Simulation summary

| formula | symmetry | method | remark | highest Γ-point phonon frequency [cm^-1] |
|---|---|---|---|---|
| PbSiGeC | R3m | PET-OMAD-S (machine-learned potential) | without LO-TO splitting | 724 |